Simulation summary

According to r²SCAN on HSE06 geometries, a Mg–Zn defect pair (Mg_{Ga}–Zn_{Ga}) in GaN (gallium nitride) (charge -1, spin 1/2, about C1 symmetry, nucleus: Ga with 4 N at 1.93 to 1.95 Å, 3.64 Å from the atom with the most spin) (remark: the isotropic part lacks core polarization; in a test radical the isotropic part was over 25% off the all-electron value) has a ⁶⁹Ga isotropic hyperfine coupling of -27.9 MHz and an axial hyperfine coupling constant b of ⁶⁹Ga (with A∥ = a + 2b) of 0.52 MHz.